Crystal	Symmetry	Method	in-plane effective electron mass m*<sub>e</sub>,∥ [m_e]	Electron density-of-states effective mass [m_e]	Conduction band effective density of states N<sub>c</sub> at 300 K [cm^-3]	gap to the next-higher conduction band [eV]	Hole effective mass [m_e]	in-plane effective mass of holes [m_e]
C<sub>20</sub>H<sub>32</sub>Ag<sub>2</sub>N<sub>6</sub>O<sub>6</sub>P<sub>2</sub>	P-1, #2	r2SCAN+rVV10	5.4	7.1	4.8e+20	0.89	2.4	1.7
TmLuS<sub>2</sub>Br<sub>2</sub>	Pmm2, #25	r2SCAN+rVV10	0.61	0.80	1.8e+19	0.55	0.71	0.50